Calculated properties

A (100) slab of cubic PtAl<sub>2</sub> (Fm-3m, No. 225) (C1 (fluorite) structure, 17.7 Å slab with a step-terminated cut, 4.17 × 8.34 Å in-plane cell, on one slab surface, Pt site at 1.03 Å depth below the top atom) was studied in r2SCAN meta-GGA, where its Bader charge equals -3.56 e and its shortest platinum-aluminum distance equals 2.504 Å.